With GGA-PBEsol, we obtain for the (111) surface of Ru [Fm-3m] (13.0 Å film) a mean distance to the closest neighbouring atom of 2.611 Å, a geometric slab thickness excluding atomic radii of 10.71 Å and a minimum distance between any two atoms of 2.585 Å.

With CHGNet 0.3.0 (machine-learned potential), we obtain for Ge(i) (q = 0) in R8 germanium (32-atom cell, from the pure elements) an energy of formation of 0.5 eV.

With GGA-PBE, we obtain for Cr(Si) (q = 0) in chromium disilicide (CrSi2) [#139] (27-atom cell, Cr-rich) an energy of formation of 1.5 eV.

Calculations on trimagnesium diarsenide (Mg3As2) [#224] with rSCAN yield a hole eff. mass (directional harmonic avg.) of 0.560 m0.

With GGA-PBEsol, we obtain for the (100) surface of zirconium oxide (ZrO2) [#29] (7.9 Å film) a mean distance to the closest neighbouring atom of 2.019 Å, a geometric slab thickness excluding atomic radii of 7.164 Å and a minimum distance between any two atoms of 2.013 Å.

Calculations on the (001) surface of β-TaNO [#14] (10.2 Å film) with r²SCAN yield an electron affinity χ of 5.0 eV.

Calculations on ordered Hf0.8Zr0.2N [#71] with LAK yield a density of states within about 0.4 eV of the Fermi energy of 0.285 states/eV per atom.

Calculations on NaSr3SbO6 [#167] with PBE+D4 yield an enthalpy of formation of -2.5 eV/atom.

With GGA-PBEsol, we obtain for the (110) surface of Fe2CoAu [Pmmm] (4.3 Å film) a magnetic moment of 1.9 μB per atom.

With r²SCAN, we obtain for Si(P) in hexagonal trilithium phosphide [#194] (under +2% of biaxial strain in the (0001) plane, 1 in 18) (remark: doubtful) a net spin magnetic moment per cell of 1 Bohr magnetons.

With GGA-PBE, we obtain for the (001) surface of rutile HfO2 [P42/mnm] (8.0 Å film) an electron affinity χ of 2.0 eV. When HfO2 (phase not stated) is measured, the electron affinity is 2.7 eV.

With MACE-MPA-0 (machine-learned potential), we obtain for NiAgCu2 [P4mm] a modulus of rigidity (Hill average) of 45.47 GPa, an E_VRH of 121.6 GPa, an elastic modulus C11 of 194.2 GPa, an elastic modulus C12 of 66.42 GPa, an elastic modulus C13 of 113.8 GPa and an elastic modulus C33 of 147.4 GPa.

Calculations on the (001) surface of Rh [Fm-3m] (7.7 Å film) with MACE-MPA-0 (machine-learned potential) yield a surface energy per unit area of 2.3 J m⁻².

With MACE-MPA-0 (machine-learned potential), we obtain for SiSSe [#1] an enthalpy of formation of -0.5 eV/atom.

Calculations on SnGeSSe [P21/m] with LDA yield an electron band mass of 0.21 m0.

Calculations on TiPdSi2 [#11] with r²SCAN yield a cell volume per atom of 15 A^3/atom.

With PET-MAD-S 1.6 (machine-learned potential), we obtain for Mg4GaBi [#166] a lowest Γ-point phonon frequency excluding acoustic modes (imaginary reported as negative) of 63.15 cm⁻¹.

With r²SCAN+SOC, we obtain for Hf(Zr) in cubic Laves phase ZrV2 (25% Hf) a density of states within about 0.4 eV of the Fermi energy of 1.714 states/eV per atom.

Calculations on ordered PbS0.75Se0.25 [#166] with GGA-PBE yield a unit-cell parameter a of 4.284 Å, a c-axis length of 41.98 Å, a mass density of 7.494 g/cm³, a mean distance to the closest neighbouring atom of 3.020 Å and a minimum distance between any two atoms of 3.009 Å.

Calculations on the (11-20) surface of B2NP [#160] (5.8 Å film) with GGA-PBE (remark: doubtful: the cells may differ in a second way, such as a distortion that only some of them made, so their differences needn't come from the stated change) yield an electron affinity χ of 4.1 eV.

With HSE, we obtain for B1 barium monotelluride a calculated minimum direct band gap of 2.755 eV.

With GGA-PBE, we obtain for Ti substituting for Bi in BiFe2AlO6 [R3] (1 in 4) a unit-cell parameter a of 5.204 Å, a c-axis length of 14.09 Å, an average bond length at the dopant site (6 nearest neighbors) of 2.048 Å and a lattice volume change on a per-atom basis of -2.312 %.

Calculations on a neutral As vacancy (site 1 of 4) in Ga3AlAs4 [P3m1] (32-atom cell, from the pure elements) with GGA-PBE (remark: doubtful) yield an energy of formation of 3.6 eV.

With r²SCAN+rVV10, we obtain for v(Ti) (q = 0) in TiMoSe2Te2 [#156] (24-atom cell, from the pure elements) (remark: doubtful: it includes the strain energy of another functional's geometry) an energy of formation of 3.6 eV.